crystal & symmetry & case & theory & remark & result \\
\hline
(0001)-oriented β-Si$_{3}$N$_{4}$ with 6.0 NH$_{2}$ and 6.0 NH surface species per nm² & - & band of the N-H stretch of NH bonded to two Si (one mode per cell) at the reacting site after the step N-H* + HfCl4 → N-HfCl3* + HCl, cell area 1.5 nm² & rev-vdW-DF2 & the product may have lower forms & average length of the stretching bonds 1.023 Å \\
amorphous In-Zn oxide (In:Zn = 1:3) & - & O atom (of those within 4 Å) whose 1s level changes most at an O vacancy (charge 0) & LAK with a full core hole on r2SCAN geometries & such values missed their lab check; a learned potential made the glass; most sites may ionize in a larger cell; some sites aren't minima in HSE06; some sites include a lasting rearrangement of the glass & average O K-edge NEXAFS onset energy (11 sites each bonded to 1 In and 3 Zn, 0.25 Mb cross-section criterion, 1 eV broadening, aligned using the experimental ZnO peak) 531.45 eV; site-averaged O K-edge XANES onset energy (7 sites with 4 Zn nearest neighbors, 0.25 Mb cross-section criterion, 1 eV broadening, energy scale aligned with the measured ZnO peak) 531.85 eV; normalized first moment of the O K-edge absorption spectrum over 528–548 eV (1 eV broadening, calibrated to the measured ZnO peak, 27-site average) 538.46 eV; center of gravity of the O K-edge absorption spectrum between 528 and 548 eV (broadened by 1 eV, calibrated against the measured peak of ZnO, lowest of 27 sites) 537.86 eV; highest O K-edge XAS centroid among 27 sites (528–548 eV window, 1 eV broadening, aligned to the experimental peak of ZnO) 539.03 eV; 1-sigma spread of the intensity-weighted mean energy of the O K-edge absorption over 27 sites 0.29 eV \\
third transition state in the aqueous cleavage of the Si-N bond of Si(NH2)2(OH)-NH2 (a cluster model of silicon nitride) by HF with H3PO4 & - & 3 further explicit waters, etchant at 1 mol/L, its parts already together, associative path; at this point: H transfer & ωB97M-V/SMD//B3LYP-D4 & - & Wiberg bond index of the Si–N bond to the leaving group 0.50; partial charge on the central Si from IAO population analysis 1.88 e; partial charge on the leaving nitrogen from intrinsic atomic orbital analysis -0.78 e \\
a 4-atom Sn cluster on Si(100)-(2×1), with one H on each dimer atom & - & lowest heaped or upright form & r2SCAN+rVV10 & - & minimum intra-cluster Sn-Sn bond length 2.78 Å; shortest adsorbate–H(surface) distance 2.40 Å; net Bader charge of the cluster 0.12 e; total Hirshfeld spin moment of the cluster 0.0 Bohr magnetons; cluster/support interaction energy with the isolated cluster kept at its adsorbed geometry (positive for attraction) 0.65 eV \\
Br atom transfer from adsorbed SiBrN(CH$_{3}$)$_{2}$ to the Si-terminated Mo$_{5}$Si$_{3}$(110) surface, leaving SiN(CH$_{3}$)$_{2}$* & - & - & RPBE//rev-vdW-DF2 & - & E$_{a}$ from the adsorbed reactant 0.31 eV \\
bismuth cluster (n = 2) on a bare InP(110) substrate & - & no reaction with the surface & rev-vdW-DF2 & the same calculation in r2SCAN+rVV10 missed its lab check & heaped or upright minus flat-lying energy difference 0.99 eV \\
In interstitial near the amorphous Al$_{2}$O$_{3}$/amorphous InGa$_{3}$Zn$_{2}$O$_{8}$ interface & - & 5.7 Å into the amorphous InGa3Zn2O8 from interface 2, bonded to 6 O at charge +3, bonded to 1 In + 3 O at charge +1 & HSE06 hybrid DFT & one site in one model; this method missed its lab check & Fermi contact coupling of 115In at the atom carrying the most spin, charge state +2 6452.5 MHz \\
monoclinic HfO$_{2}$ & P2$_{1}$/c & Lu dopant on a Hf site complexed with a Ti dopant on a Hf site, ground-state structure at each charge state q & HSE06 hybrid DFT & the supercell may bias an open shell's anisotropy; not checked against measurements & dE_f/dε for biaxial strain in the (001) plane, tension positive, q = 0 -20 meV/%; strain coefficient of the formation energy for uniaxial stress along [100], tension positive, charge state q = 0 -21 meV/% \\